SnIn2Pd2RhY3 (space group Amm2) by r2SCAN → main component Vzz of the EFG tensor at Rh 6.49 ×10²¹ V/m², quadrupole asymmetry parameter for rhodium 0.03, main component Vzz of the EFG tensor at Pd 16.2 ×10²¹ V/m², quadrupole asymmetry parameter for palladium 0.08, Pd quadrupolar coupling constant CQ (absolute value) 259 MHz, highest zero-field quadrupole resonance frequency of the Pd nuclei 77.7 MHz
Ga4Ni3Ca2 (space group Fmmm) by r2SCAN → main component Vzz of the EFG tensor at Ca -1.49 ×10²¹ V/m², quadrupole asymmetry parameter for calcium 0.85, Ca quadrupolar coupling constant CQ (absolute value) 1.47 MHz, highest zero-field quadrupole resonance frequency of the Ca nuclei 0.290 MHz, main component Vzz of the EFG tensor at Ga -5.66 ×10²¹ V/m², quadrupole asymmetry parameter for gallium 0.05
La2AgGa3 (space group P3m1) by r2SCAN → main component Vzz of the EFG tensor at Ag 16.2 ×10²¹ V/m², quadrupole asymmetry parameter for silver 0.00
AcLiCs2Br6 (space group P21/c) by r²SCAN+rVV10 → main component Vzz of the EFG tensor at Cs 2.58 ×10²¹ V/m², quadrupole asymmetry parameter for cesium 0.54, Cs quadrupolar coupling constant CQ (absolute value) 0.214 MHz, highest zero-field quadrupole resonance frequency of the Cs nuclei 0.044 MHz, main component Vzz of the EFG tensor at Li 0.006 ×10²¹ V/m², quadrupole asymmetry parameter for lithium 0.26
NaCu6Se4 (space group R-3m) by r2SCAN → main component Vzz of the EFG tensor at Na -0.22 ×10²¹ V/m², quadrupole asymmetry parameter for sodium 0.00, Na quadrupolar coupling constant CQ (absolute value) 0.559 MHz, highest zero-field quadrupole resonance frequency of the Na nuclei 0.280 MHz
Cu2EuSi2 (space group I4/mmm) by r2SCAN → main component Vzz of the EFG tensor at Eu 2.60 ×10²¹ V/m², quadrupole asymmetry parameter for europium 0.07, Eu quadrupolar coupling constant CQ (absolute value) 56.8 MHz, highest zero-field quadrupole resonance frequency of the Eu nuclei 17.0 MHz, main component Vzz of the EFG tensor at Cu -1.00 ×10²¹ V/m², quadrupole asymmetry parameter for copper 0.08
banalsite (Al4BaNa2Si4O16) (space group Iba2) by r2SCAN → main component Vzz of the EFG tensor at Na 1.01 ×10²¹ V/m², quadrupole asymmetry parameter for sodium 0.72, Na quadrupolar coupling constant CQ (absolute value) 2.55 MHz, highest zero-field quadrupole resonance frequency of the Na nuclei 1.38 MHz, main component Vzz of the EFG tensor at Ba 6.06 ×10²¹ V/m², quadrupole asymmetry parameter for barium 0.23
InCa3H2 (space group Cmcm) by r2SCAN → main component Vzz of the EFG tensor at In -5.11 ×10²¹ V/m², quadrupole asymmetry parameter for indium 0.29, In quadrupolar coupling constant CQ (absolute value) 95.3 MHz, highest zero-field quadrupole resonance frequency of the In nuclei 15.8 MHz, main component Vzz of the EFG tensor at H -0.05 ×10²¹ V/m², quadrupole asymmetry parameter for hydrogen 0.59
TaBrCl4 (space group P-1) by r²SCAN+rVV10 → main component Vzz of the EFG tensor at Ta -26.0 ×10²¹ V/m², quadrupole asymmetry parameter for tantalum 0.54, Ta quadrupolar coupling constant CQ (absolute value) 1991 MHz, highest zero-field quadrupole resonance frequency of the Ta nuclei 414 MHz, main component Vzz of the EFG tensor at Br -29.1 ×10²¹ V/m², quadrupole asymmetry parameter for bromine 0.24
Rb3Fr2AtO6 (space group C2/m) by r2SCAN → main component Vzz of the EFG tensor at Fr -35.7 ×10²¹ V/m², quadrupole asymmetry parameter for francium 0.67, main component Vzz of the EFG tensor at At 1.55 ×10²¹ V/m², quadrupole asymmetry parameter for astatine 0.60
ZnK2Rb2Sb2 (space group R-3m) by r²SCAN+rVV10 → main component Vzz of the EFG tensor at Rb 5.45 ×10²¹ V/m², quadrupole asymmetry parameter for rubidium 0.00, Rb quadrupolar coupling constant CQ (absolute value) 17.6 MHz, highest zero-field quadrupole resonance frequency of the Rb nuclei 8.80 MHz, main component Vzz of the EFG tensor at K 0.33 ×10²¹ V/m², quadrupole asymmetry parameter for potassium 0.00
Ga2Ir2Si (space group P-3m1) by r2SCAN → main component Vzz of the EFG tensor at Ga -5.30 ×10²¹ V/m², quadrupole asymmetry parameter for gallium 0.00, Ga quadrupolar coupling constant CQ (absolute value) 21.9 MHz, highest zero-field quadrupole resonance frequency of the Ga nuclei 11.0 MHz, main component Vzz of the EFG tensor at Si 5.01 ×10²¹ V/m², quadrupole asymmetry parameter for silicon 0.00
BaSr6Au3 (space group P21/m) by r2SCAN → main component Vzz of the EFG tensor at Ba -3.21 ×10²¹ V/m², quadrupole asymmetry parameter for barium 0.14, Ba quadrupolar coupling constant CQ (absolute value) 18.3 MHz, highest zero-field quadrupole resonance frequency of the Ba nuclei 9.20 MHz
InK4O3 (space group P-1) by r2SCAN → main component Vzz of the EFG tensor at In 1.32 ×10²¹ V/m², quadrupole asymmetry parameter for indium 0.95, In quadrupolar coupling constant CQ (absolute value) 24.6 MHz, highest zero-field quadrupole resonance frequency of the In nuclei 3.78 MHz
PdScSi (space group Pnma) by r2SCAN → main component Vzz of the EFG tensor at Sc -0.70 ×10²¹ V/m², quadrupole asymmetry parameter for scandium 0.69, Sc quadrupolar coupling constant CQ (absolute value) 3.74 MHz, highest zero-field quadrupole resonance frequency of the Sc nuclei 0.761 MHz, main component Vzz of the EFG tensor at Si 1.54 ×10²¹ V/m², quadrupole asymmetry parameter for silicon 0.73
CoFeNpP2 (space group I-4m2) by r2SCAN → main component Vzz of the EFG tensor at Fe -0.59 ×10²¹ V/m², quadrupole asymmetry parameter for iron 0.87, main component Vzz of the EFG tensor at Co 0.16 ×10²¹ V/m², quadrupole asymmetry parameter for cobalt 0.26, Co quadrupolar coupling constant CQ (absolute value) 1.62 MHz, highest zero-field quadrupole resonance frequency of the Co nuclei 0.344 MHz